Simulation summary

Within an optimally tuned hybrid (PBE-based), Ba$_{3}$TeO$_{4}$Br$_{2}$ (space group Amm2, orthorhombic) is found to have a tuned fraction of short-range exact exchange of 23.3 % and a Wannier function spread (tuning orbital) of 2.86 Å².

Within an optimally tuned hybrid (PBE-based), indium monosulfide (space group Pnma, orthorhombic) is found to have a tuned fraction of short-range exact exchange of 25.3 % and a Wannier function spread (tuning orbital) of 2.50 Å².

Zn$_{2}$Se$_{4}$O$_{9}$ (space group C2, monoclinic) was studied in an optimally tuned hybrid (PBE-based), where its tuned fraction of short-range exact exchange equals 37.5 % and its Wannier function spread (tuning orbital) equals 3.51 Å².

PbPo(BO$_{3}$)$_{2}$ (space group R$\bar{3}$, rhombohedral) was studied in an optimally tuned hybrid (PBE-based), where its tuned fraction of short-range exact exchange equals 26.0 % and its Wannier function spread (tuning orbital) equals 0.95 Å².

TlBa$_{2}$BiS$_{4}$ (space group Cm, monoclinic) was studied in an optimally tuned hybrid (PBE-based), where its tuned fraction of short-range exact exchange equals 30.0 % and its Wannier function spread (tuning orbital) equals 4.21 Å².

Within an optimally tuned hybrid (PBE-based), Bi12SnO20 (space group I23) is found to have a tuned fraction of short-range exact exchange of 19.3 % and a Wannier function spread (tuning orbital) of 1.72 Å².

CsBeVO$_{4}$ (space group F$\bar{4}$3m, cubic) was studied in an optimally tuned hybrid (PBE-based), where its tuned fraction of short-range exact exchange equals 23.3 % and its Wannier function spread (tuning orbital) equals 1.54 Å².

Within an optimally tuned hybrid (PBE-based), NbSe2Cl2 (space group C2/m) is found to have a tuned fraction of short-range exact exchange of 10.5 % and a Wannier function spread (tuning orbital) of 3.39 Å².

CaCuTeF (space group P4/nmm, tetragonal) was studied in an optimally tuned hybrid (PBE-based), where its tuned fraction of short-range exact exchange equals 31.1 % and its Wannier function spread (tuning orbital) equals 3.13 Å².

Within an optimally tuned hybrid (PBE-based), strontium hydride (space group Fm$\bar{3}$m, cubic) is found to have a tuned fraction of short-range exact exchange of 41.5 % and a Wannier function spread (tuning orbital) of 1.70 Å².

barium copper sulfur fluoride (space group P4/nmm, tetragonal) was studied in an optimally tuned hybrid (PBE-based), where its tuned fraction of short-range exact exchange equals 24.8 % and its Wannier function spread (tuning orbital) equals 2.18 Å².

Li$_{2}$GeI$_{4}$ (space group Fmm2, orthorhombic) was studied in an optimally tuned hybrid (PBE-based), where its tuned fraction of short-range exact exchange equals 40.7 % and its Wannier function spread (tuning orbital) equals 2.40 Å².

strontium fluoroiodide (space group P6$_{3}$/mmc, hexagonal) was studied in an optimally tuned hybrid (PBE-based), where its tuned fraction of short-range exact exchange equals 51.3 % and its Wannier function spread (tuning orbital) equals 3.10 Å².

Rb$_{2}$Se$_{3}$ (space group Cmc2$_{1}$, orthorhombic) was studied in an optimally tuned hybrid (PBE-based), where its tuned fraction of short-range exact exchange equals 37.5 % and its Wannier function spread (tuning orbital) equals 4.29 Å².

Within an optimally tuned hybrid (PBE-based), CuC4N3 (space group Ima2) is found to have a tuned fraction of short-range exact exchange of 27.2 % and a Wannier function spread (tuning orbital) of 1.88 Å².

Within an optimally tuned hybrid (PBE-based), Rb$_{2}$Cd$_{2}$Si$_{2}$O$_{7}$ (space group P$\bar{3}$1m, trigonal) is found to have a tuned fraction of short-range exact exchange of 30.5 % and a Wannier function spread (tuning orbital) of 0.87 Å².